Simulation summary

1. tetragonal perovskite BTO, (100) facet, outermost layer a half-occupied layer of TiO2, subsurface BaO, from the bulk band edges: HSE06 ionization potential (IP) 6.52 eV
2. GeO2 in P3121, Sn migration by the interstitial mechanism, α-quartz, charge +2: HSE06 migration energy (Em) parallel to [0 0 1] 0.19 eV
3. TbIr2Si2 in I4/mmm, (101) surface, ending in half a plane of Tb over Ir: r2SCAN work function 3.23 eV
4. Ti2Rh2SbAs in Pm, substitutional P on the As site, Wyckoff site 1a, (x, y, z) = (0.25, 0, 0.24), atomic chemical potentials minimizing the defect formation energy: r2SCAN with HSE06 band edges midgap formation energy 0.58 eV